At the PBEsol with the coupling to phonons level, Ag1 Tc1 Zr2 (Fm-3m) shows a Sommerfeld constant γ of 12.03 mJ/(mol K²).